Computed values

When the Ga-C pair (Ga_Si–C_Si) in α-quartz silicon dioxide in No. 154 (charge -1, atom: O with 1 C at 1.33 Å and 1 Ga at 1.85 Å, 1.3 Å from the defect) is calculated with DFT-r2SCAN, the ground-state q_Bader(O) is -1.27 e and the Δq_Bader(O) relative to the pristine bulk is 0.36 e.